DFT results

1. ScAl (Pm-3m), free-standing 1.85 nm thick (111) film, 19 atomic layers, both faces Al-terminated: PBEsol on rescaled r2SCAN geometries density of states at the Fermi level 0.473 states/(eV atom)